- PH2 adsorbed on Si-terminated PtSi(011) (axes b < a < c): rev-vdW-DF2 shortest interfacial P–Si bond, adsorbate P to surface Si 2.27 Å, phosphorus–hydrogen bond length in the adsorbate 1.43 Å
- PH adsorbed on RhSi(011) (MnP type, b < a < c setting) with Si termination: rev-vdW-DF2 shortest interfacial P–Si bond, adsorbate P to surface Si 2.34 Å, shortest interfacial P–Rh bond, adsorbate P to surface Rh 2.44 Å, phosphorus–hydrogen bond length in the adsorbate 1.44 Å